r2SCAN meta-GGA predicts that iridium (Ir) (space group Fm-3m) (fully relaxed (110)[1-10] shear deformation) (remark: past the first instability in r2SCAN) has a separation of the neighboring iridium atoms pulled apart most when sheared to 14% strain of 2.829 Å, a separation of the neighboring iridium atoms pulled apart most when sheared to 17.5% strain of 2.862 Å, a separation of the neighboring iridium atoms pulled apart most when sheared to 21% strain of 2.896 Å, a separation of the neighboring iridium atoms pulled apart most when sheared to 24.5% strain of 2.931 Å, a separation of the neighboring iridium atoms pulled apart most when sheared to 28% strain of 2.968 Å and a separation of the neighboring iridium atoms pulled apart most when sheared to 29.8% strain of 2.987 Å.